Simulation summary

Co(acac)2 adsorbed on Si-terminated CoSi2(111) precovered with 2.7 N(CH3)2 per nm², 1.49 nm² cell, acac: acetylacetonate / rev-vdW-DF2 / shortest Co–Si bond length between adsorbate and surface: 2.45 Å / shortest bond from adsorbate Co to surface Co: 2.60 Å / shortest O–Si bond length between adsorbate and surface: 1.83 Å / d_max(C-C) within the adsorbate: 1.51 Å / length of the longest Co-O bond within the adsorbed species: 2.07 Å / length of the longest C-O bond within the adsorbed species: 1.34 Å